Simulation summary

Compound; Symmetry; System; Method; Result
K2NiP2; Cmcm; -; r²SCANh; magnetic moment 0.0 μB per atom
Ca3HfSi2O9; P2_1/c; -; r²SCAN+U ΔSCF, scaled to measurement; estimated energy of Ce³⁺'s lowest 4f-5d absorption 3.36 eV
Ga2Ti7O6; C2/m; (40-1) surface; r2SCAN meta-GGA; adsorption energy of whole H2 in r2SCAN -0.48 eV
TiPd15B8; Cm; -; r2SCAN meta-GGA; theoretical band gap 0.0 eV